Computed values

Crystal & Symmetry & System & Functional & Result \\
\hline
CrTa3 & P4/mmm & - & hybrid DFT (HSE06) & D(E) averaged from about 0.4 eV below to about 0.4 eV above EF 0.854 states/eV per atom; modulus of rigidity (Hill average) 52.07 GPa; Young's modulus E in the Hill approximation 144.4 GPa; c11 367.7 GPa; c12 141.1 GPa; c13 155.1 GPa \\
Ga4Pd8Y & C2/m & neutral V_Pd (14-fold site), periodic cell with 26 atoms & hybrid DFT (HSE06) & D(E) averaged from about 0.4 eV below to about 0.4 eV above EF 0.332 states/eV per atom \\
GeSnSr2Zn2 & P-6m2 & Al_Ge, substitution level 1/4 & hybrid DFT (HSE06) & D(E) averaged from about 0.4 eV below to about 0.4 eV above EF 0.219 states/eV per atom \\
BGe3Nb5 & P63/mcm & Sb_Ge, 16.7% Sb doping & DFT (r2SCAN) & D(E) averaged from about 0.4 eV below to about 0.4 eV above EF 0.502 states/eV per atom \\
CaHfPd6 & P4/mmm & Ba substituting for Ca, 1 in 4 & r²SCAN+SOC & D(E) averaged from about 0.4 eV below to about 0.4 eV above EF 0.449 states/eV per atom \\
S6Se2TaW3 & Pmm2 & As_Se, substitution level 1/4 & DFT (LDA) & D(E) averaged from about 0.4 eV below to about 0.4 eV above EF 0.285 states/eV per atom \\
Al4Co2CuRu & I4/mmm & neutral V_Ru, periodic cell with 32 atoms & hybrid DFT (HSE06) & D(E) averaged from about 0.4 eV below to about 0.4 eV above EF 0.185 states/eV per atom \\
BaNi3Zn2 & P6/mmm & neutral V_Ba, periodic cell with 36 atoms & DFT (r2SCAN) & D(E) averaged from about 0.4 eV below to about 0.4 eV above EF 0.540 states/eV per atom \\
D022 niobium trialuminide & I4/mmm & Ta_Al (site 2 of 2), substitution level 1/27 & hybrid DFT (HSE06) & D(E) averaged from about 0.4 eV below to about 0.4 eV above EF 0.214 states/eV per atom \\
NbV6 & R-3 & - & DFT-PBEsol & D(E) averaged from about 0.4 eV below to about 0.4 eV above EF 1.515 states/eV per atom \\
MoNbS6W & P3m1 & Se_S (site 1 of 6), substitution level 1/24 & r²SCAN+SOC & D(E) averaged from about 0.4 eV below to about 0.4 eV above EF 0.249 states/eV per atom \\
F6K2Ru & P-3m1 & - & DFT-PBEsol & D(E) averaged from about 0.4 eV below to about 0.4 eV above EF 0.455 states/eV per atom; spin polarization near EF -99.60 %; max. atomic spin moment ms 1.251 μ_B \\
CaCu8Zn4 & C2/m & - & DFT-PBEsol & D(E) averaged from about 0.4 eV below to about 0.4 eV above EF 0.353 states/eV per atom \\
manganese mononitride & I4/mmm & Ga_Mn, substitution level 1/16 & AM05 & D(E) averaged from about 0.4 eV below to about 0.4 eV above EF 0.531 states/eV per atom; spin polarization near EF -3.98 %; cell spin magnetic moment 3.357 μ_B; max. atomic spin moment ms 2.939 μ_B \\
In3Mg4 & P63/m & - & HISS & D(E) averaged from about 0.4 eV below to about 0.4 eV above EF 0.343 states/eV per atom \\
Rh4Sc & C2/m & - & AM05 & D(E) averaged from about 0.4 eV below to about 0.4 eV above EF 1.079 states/eV per atom \\